Computed values

AlIn3Sn2S2 (C2) was studied in hybrid DFT (HSE06), where its energy of formation equals -0.29 eV per atom. Within DFT (PBEsol), Be4HgSe4Te (Imm2) is found to have a lowest optical phonon at the zone centre (negative if imaginary) of 28.57 cm⁻¹, a mean electronic relative permittivity of 7.646 and a long-wavelength refractive index (mean over directions) of 2.765. AuAgPt2Zr8 (I4/mmm) (-2.4% equibiaxial strain in (100), other strain components zero) was studied in DFT (PBEsol), where its lowest optical phonon at the zone centre (negative if imaginary) equals 38.98 cm⁻¹. Within vdW-DF2, TaTe2 (P63/mmc) (on the lattice of VTe2) is found to have a density of states within about 0.2 eV of the Fermi level of 1.013 states/eV per atom. ordered AlP0.2As0.2Sb0.6 (Imm2) (external pressure of 3 GPa) was studied in MS0, where its calculated smallest direct gap equals 1.341 eV. Within hybrid DFT (HSE06), TiNbSi (I4/mmm) (constrained to the ZrTiSi lattice) (remark: without LO-TO splitting) is found to have a top optical phonon of 355 cm⁻¹. Within rev-vdW-DF2, Ga2Mg2Se5 (P-3m1) is found to have a bulk modulus of 39 GPa. CaH4O2BrCl (Cm) was studied in MACE-MPA-0 (machine-learned potential) (remark: doubtful), where its lowest optical phonon at the zone centre (negative if imaginary) equals 42.50 cm⁻¹. Within hybrid DFT (HSE06), Ag3Au2 (Immm) is found to have a density of states within about 0.2 eV of the Fermi level of 0.209 states/eV per atom. GaAgYCa (F-43m) was studied in r²SCAN+rVV10, where its volume equals 23.4 Å³ per atom. AlGaO3 (Cm) was studied in DFT (r2SCAN), where its density equals 3.661 g/cm³, its mean distance to the nearest neighbour equals 1.782 Å, its lattice constant a equals 8.375 Å, its lattice constant b equals 5.399 Å, its lattice constant c equals 2.903 Å and its β of the conventional cell equals 90.01 °. Mo2CaO4 (I41/amd) (uniaxial [100] strain of +2.4%) was studied in hybrid DFT (HSE06), where its lattice constant c equals 7.276 Å, its density equals 5.728 g/cm³, its mean distance to the nearest neighbour equals 2.137 Å, its shortest distance from Mo to its first shell of neighbours equals 2.116 Å, its longest distance from Mo to its first shell of neighbours equals 2.158 Å and its mean transverse strain equals -0.726 %. Zn2AgRu (P4/mmm) was studied in DFT (PBEsol), where its elastic constant C13 equals 146.1 GPa, its elastic constant C33 equals 196.6 GPa, its elastic constant C44 equals 107.8 GPa, its Drude plasma energy (mean over directions) equals 4.605 eV, its Drude plasma energy (in the basal plane) equals 4.970 eV and its Drude plasma energy (along c) equals 3.768 eV. CuPd2V (I4/mmm) was studied in PET-OMat-S (machine-learned potential), where its shear modulus (Hill average) equals 77.29 GPa, its Young's modulus (Hill average) equals 200.3 GPa, its Poisson's ratio (Hill average) equals 0.296, its longitudinal speed of sound in a polycrystal equals 5.228 km/s, its transverse speed of sound in a polycrystal equals 2.815 km/s and its elastic Debye temperature equals 388.8 K. Within DFT (PBEsol), Mo2Ge (P-31m) (remark: without LO-TO splitting) is found to have a top optical phonon of 324 cm⁻¹. Pt3S4O2 (R3) was studied in TASK, where its hole mass (harmonic mean over directions) equals 0.962 m_e.